First-principles data

fluorinated monoclinic HfO2(-111), with 18.3 F per nm², surface Hf atom (bonded to 4 F and 4 O; 2.3 Å below the adsorbate-free surface's top heavy atom; one of 4 alike) beside intact adsorbed NMe3, coverage 0.76 per nm²; HSE06 ΔSCF on r2SCAN+rVV10 geometries (remark: its lab check passed, but had no case like this; the surface is metastable, as it has a lower form; a bond of the surface opens; less sure for a transition metal in a compound); hafnium 4f7/2 core-electron binding energy shift (ΔCEBE) from the same level in the substrate 1.01 eV